[PBEsol] single adsorbed iridium atom on (110)-oriented molybdenum strained 1.5% in biaxial tension (remark: not checked against measurements): lowest-barrier direction's hop activation energy = 0.794 eV